Computed values

Calculations on V₁₂PtSn₃ (Pmmm, no. 47) with DFT-r2SCAN yield a number of 3d electrons per vanadium atom in filled states of 4.0, a normalized first moment of the occupied V 3d projected density of states about EF of -1.53 eV, a number of 5d electrons per platinum atom in filled states of 8.8, a normalized first moment of the occupied Pt 5d projected density of states about EF of -4.48 eV, a number of 5s electrons per tin atom in filled states of 1.3 and a normalized first moment of the occupied Sn 5s projected density of states about EF of -8.65 eV.
With DFT-r2SCAN, we obtain for Mg₂AgSn₂ (Cmmm, no. 65) a number of 4d electrons per silver atom in filled states of 9.9, a normalized first moment of the occupied Ag 4d projected density of states about EF of -5.52 eV, a number of 5s electrons per tin atom in filled states of 1.7, a normalized first moment of the occupied Sn 5s projected density of states about EF of -6.90 eV, a number of 5p electrons per tin atom in filled states of 2.8 and a normalized first moment of the occupied Sn 5p projected density of states about EF of -3.05 eV.
With DFT-r2SCAN, we obtain for Ba₆Ag₅Bi (Immm, no. 71) a number of 6p electrons per bismuth atom in filled states of 4.8 and a normalized first moment of the occupied Bi 6p projected density of states about EF of -1.88 eV.
Calculations on K₄MgU₃O₁₂ (Im3̄m, no. 229) with DFT-r2SCAN yield a number of 2p electrons per oxygen atom in filled states of 4.7 and an occupied O 2p band centre relative to the VBM of -1.78 eV.
With DFT-r2SCAN, we obtain for Y₃Al (Immm, no. 71) a number of 4d electrons per yttrium atom in filled states of 2.1, a normalized first moment of the occupied Y 4d projected density of states about EF of -1.16 eV, a number of 3p electrons per aluminum atom in filled states of 2.4 and a normalized first moment of the occupied Al 3p projected density of states about EF of -1.77 eV.
Calculations on LaScZn₁₀ (Pmmm, no. 47) with DFT-r2SCAN yield a number of 3d electrons per zinc atom in filled states of 10 and a normalized first moment of the occupied Zn 3d projected density of states about EF of -7.73 eV.
Calculations on C₂H₆N₄O₄PRb (Fdd2, no. 43) with r2SCAN+rVV10 yield a number of 4p electrons per rubidium atom in filled states of 6.0, an occupied Rb 4p band centre relative to the VBM of -8.34 eV, a number of 2p electrons per carbon atom in filled states of 1.7, an occupied C 2p band centre relative to the VBM of -5.75 eV, a number of 3p electrons per phosphorus atom in filled states of 1.3 and an occupied P 3p band centre relative to the VBM of -5.82 eV.
Calculations on RuBrCl2 (Ama2) with r2SCAN+rVV10 yield a number of 4d electrons per ruthenium atom in filled states of 6.7, a normalized first moment of the occupied Ru 4d projected density of states about EF of -2.54 eV, a number of 4p electrons per bromine atom in filled states of 5.1, a normalized first moment of the occupied Br 4p projected density of states about EF of -3.24 eV, a number of 3p electrons per chlorine atom in filled states of 5.3 and a normalized first moment of the occupied Cl 3p projected density of states about EF of -3.83 eV.
Calculations on Fe3ZnAl4 (P4/mmm) with DFT-r2SCAN yield a number of 3d electrons per iron atom in filled states of 6.9, a normalized first moment of the occupied Fe 3d projected density of states about EF of -2.84 eV, a number of 3d electrons per zinc atom in filled states of 9.9, a normalized first moment of the occupied Zn 3d projected density of states about EF of -8.29 eV, a number of 3p electrons per aluminum atom in filled states of 2.6 and a normalized first moment of the occupied Al 3p projected density of states about EF of -4.50 eV.
Calculations on Fr₄TiSe₄ (I4̄2m, no. 121) with r2SCAN+rVV10 yield a number of 3d electrons per titanium atom in filled states of 2.7, an occupied Ti 3d band centre relative to the VBM of -1.41 eV, a number of 4p electrons per selenium atom in filled states of 5.0 and an occupied Se 4p band centre relative to the VBM of -1.06 eV.
Calculations on Ca2BrCl3 (C2/m) with r2SCAN+rVV10 yield a number of 4p electrons per bromine atom in filled states of 5.7, an occupied Br 4p band centre relative to the VBM of -0.79 eV, a number of 3p electrons per chlorine atom in filled states of 5.8 and an occupied Cl 3p band centre relative to the VBM of -1.63 eV.
Calculations on Ba₂Au₃GaAl₄ (P4̄m2, no. 115) with DFT-r2SCAN yield a number of 5p electrons per barium atom in filled states of 5.9, a normalized first moment of the occupied Ba 5p projected density of states about EF of -13.26 eV, a number of 5d electrons per gold atom in filled states of 9.6, a normalized first moment of the occupied Au 5d projected density of states about EF of -5.13 eV, a number of 4s electrons per gallium atom in filled states of 1.2 and a normalized first moment of the occupied Ga 4s projected density of states about EF of -6.21 eV.